DFT results

crystal, system, method, remark, quadrupole coupling C_Q of ¹⁷O [MHz]
amorphous InGaZnO4 of low density (5.53 g/cm³), "O atom (bonded to 2 In and 2 Zn at 1.97 to 2.41 Å), defect-free, quenched sample 7", r²SCAN with semicore states, such values missed their lab check; a learned potential made the glass, -1.44